Calculated properties

formula, space group, measured, functional, formation energy per atom [eV per atom]
InP, P-6m2, InP (F-43m): formation enthalpy -88.7 kJ/mol (298 K), PBE, 0.17